Computed values

| Formula | Space group | Case | Theory | Remark | Result |
|---|---|---|---|---|---|
| AgCu | P4/mmm | -1% uniaxial strain along [100] | MN12-SX | - | calculated energy gap 0.00 eV |
| Rh₂Ni₇ | #69 | - | hybrid DFT (HSE06) | doubtful: the cell isn't fully relaxed | electronic DOS in a window of about ±0.2 eV centered on the Fermi energy 0.303 states/eV per atom; spin polarisation near the Fermi level -30.04 %; largest local spin magnetic moment μ_spin 1.126 Bohr magnetons |
| Nb3Ru4Sn | R-3m | - | optB88-vdW | doubtful: it includes the strain energy of another functional's geometry | formation energy -0.10 eV/atom |
| Cd₂GeO₄ | #122 | - | DFT (r2SCAN) | - | isotropic shear modulus μ (Hill approximation) 16.88 GPa; polycrystalline Young's modulus (Hill) 47.44 GPa; single-crystal elastic constant C11 101.3 GPa; single-crystal elastic constant C12 82.37 GPa; single-crystal elastic constant C13 69.13 GPa |
| RuCo₃GeSi₃ | #146 | - | MACE-MPA-0 (machine-learned potential) | - | mean atomic volume 11.8 Å^3/atom |
| RhPt₅ | #123 | +4.5% biaxial strain in the (001) plane, other dimensions held | r²SCAN-L | - | electronic DOS in a window of about ±0.2 eV centered on the Fermi energy 2.089 states/eV per atom |
| Ti₂ZnN | #194 | - | vdW-DF | - | electronic DOS in a window of about ±0.2 eV centered on the Fermi energy 0.591 states/eV per atom |
| Nb₆WPd | #139 | - | r²SCAN+D3(BJ)-ATM | - | mean atomic volume 17.2 Å^3/atom |
| K₂Te₅ | #12 | - | DFT (LDA) | doubtful: it includes the strain energy of another functional's geometry | formation energy -0.49 eV/atom |
| C₂₈H₂₄N₂O₄Te₄ | #2 | - | DD-r²SCANH | - | calculated min. direct gap 2.224 eV |
| tetragonal zircon BiVO₄ | - | +1.6% biaxial strain in the (100) plane, other dimensions held | DFT (r2SCAN) | - | harmonic mean of the directional hole effective masses 0.876 m_0; elastic strain energy 6.708 meV/atom; mean in-plane stress (negative in compression) 4.846 GPa |
| Mg₇Ga | #187 | on the lattice of Mg7Sn | DFT (PBEsol) | doubtful | electronic DOS in a window of about ±0.2 eV centered on the Fermi energy 0.406 states/eV per atom |